First-principles data

crystal	space group	functional	formation energy [eV/atom]
Hf3Cu2Ge3	Cmcm	r2SCAN+rVV10	-0.58
Ag₇CuCr₈Hf₈S₃₂	Fmm2	r²SCAN	-1.20
GaTiTaO₆	P4₂nm	r2SCAN+rVV10	-2.93
NdNiGa₂	Cmmm	r²SCAN	-0.69